First-principles data

At the r2SCAN+rVV10 level, the reaction Ca-O + H2O → Ca-OH + H-O of one molecule with one Ca-O bond in amorphous-phase CaMgSi₂O₆ (at one 2.24 Å bond picked for a low transition state, with the attacked Ca bonded to 5 O, and the leaving O to 1 Si, 1 Mg and 1 Ca at angles of 99° and 107° to the bond, with the molecule beside it, before it reacts) (remark: a learned potential made the glass; other bonds change too) shows a net charge on the attacked Ca by Bader partitioning of 1.61 e, a Bader effective charge of the departing O atom of -1.59 e, a net Bader charge on the reacting molecule's O of -1.38 e and a Bader charge of the transferred hydrogen of 0.64 e.